Computed values

Q: What does DFT-PBEsol give for MgLa2N2 in I4/mmm?
A: The min. optical phonon freq. at Γ (imag. as negative) is 111.9 cm^-1.

Task: estimate the PET-OMat-S (machine-learned potential) result for BaCoRhGe2 in I-4m2.
Answer: min. optical phonon freq. at Γ (imag. as negative) 89.12 cm^-1

Q: What does DFT-PBEsol give for Cd2ZnSeTe2 in Cm?
A: The min. optical phonon freq. at Γ (imag. as negative) is 39.07 cm^-1.

Q: What does PET-OMat-S (machine-learned potential) give for SrScAgTe3 in P21/m?
A: The min. optical phonon freq. at Γ (imag. as negative) is 32.79 cm^-1.